First-principles data

Hf₃ZrSe₄H₈ (space group No. 160) was studied in AM05, where its ΔE_f equals -0.80 eV per atom.
Within DFT-r2SCAN, the As_Se defect (site 1 of 2) in SrCa₅Se₆ (space group No. 12) (substituted fraction x = 1/18) (remark: doubtful: differences from other cells or methods may come from unequal k-meshes, smearings or other settings) is found to have a maximum local spin moment of 0.556 μB.